Calculated properties

[DFT-r2SCAN] strontium aluminum sulfide (SrAl2S4) (space group I422): calculated least direct gap = 4.43 eV